Computed values

- zinc-blende GaAs in F-43m, Ta on Ga's site, charge 0, spin 1, about Td symmetry, nucleus: As with 4 Ga at 2.45 to 2.46 Å, 6.2 Å from the atom with the most spin, mean of 12 alike: PBEsol on HSE06 geometries ⁷⁵As NQCC -1.86 MHz, spin density integrated over the atom's Voronoi cell 0.005 electrons